## Li2CuO2 (Immm, no. 71)
r2SCAN results
gain of a spin spiral over the lowest collinear order: 0.5 meV per magnetic atom
period of the spin spiral: 8 Å
angle from collinear of the spiral's nearest spins that turn: 48 °
twist of the spin spiral: 453 ° per nm

## ScNi2CuZn2 (P6/mmm, no. 191)
r2SCAN results
density: 7.09 g/cm³
cohesive energy: 3.66 eV/atom
states at Fermi level: 0.45 per eV per atom

## NaGaTi2O6 (Amm2, no. 38)
r2SCAN results
energy of formation: -2.8 eV/atom

## TaBr2Cl3 (Pmmn, no. 59)
rev-vdW-DF2 results
energy of formation: -1.2 eV/atom

## BaZnS2 (Pnma)
PBE results
energy of formation: -1.4 eV/atom

## KMn2PTe (I4mm)
r2SCAN+rVV10 results
density: 4.12 g/cm³
energy above competing phases: 66 meV/atom
cohesive energy: 3.54 eV/atom

## TlTaSe2 (P-6m2, no. 187)
r2SCAN+rVV10 results
net moment: 0.0 μB/atom

## BaMnO2 (Ima2, no. 46)
a study of an altermagnet's splitting in HSE06 (with r2SCAN's k-mesh correction) results
mean altermagnetic splitting in HSE06: 0.028 eV